Within r2SCAN+rVV10, Sr2CdAs2 (Cmc21) is found to have a maximum directional lattice thermal conductivity at 300 K from the Boltzmann transport equation with r2SCAN of 2.64 W/mK.
calcite-type ScBO3 (R-3c) was studied in DFT-r2SCAN, where its maximum directional lattice thermal conductivity at 300 K from the Boltzmann transport equation with r2SCAN equals 18.33 W/mK.